First-principles data

| Compound | Space group | Case | Method | Result |
|---|---|---|---|---|
| MoWS3Se | P3m1 | +3% biaxial (0001) strain at constant perpendicular cell length | PBE+D3(BJ) | nearest-neighbor distance averaged over all atoms 2.447 Å; shortest center-to-vertex distance in the W coordination polyhedron 2.435 Å; longest W bond length in the first coordination shell 2.436 Å |
| Ge4SSe3 | Pm | - | rev-vdW-DF2 | mean atomic volume 23 Å³/atom |
| IrSe2 | P-3m1 | -1.2% (0001) biaxial strain | PBE+D3(BJ) | unit cell dimension a 3.634 Å; unit-cell parameter c 5.025 Å; ρ_calc 10.12 g cm⁻³; nearest-neighbor distance averaged over all atoms 2.483 Å; shortest center-to-vertex distance in the Ir coordination polyhedron 2.483 Å; longest Ir bond length in the first coordination shell 2.483 Å |
| CrAuO2 | C2/m | - | DFT (LDA) | Voigt–Reuss–Hill shear modulus 57.64 GPa; polycrystalline Young's modulus (Hill) 157.5 GPa; largest atomic spin magnetic moment 2.136 μ_B; polycrystalline Poisson's ratio ν (Hill average) 0.366; polycrystalline longitudinal elastic wave velocity vl 5.107 km/s; polycrystalline shear wave velocity 2.345 km/s |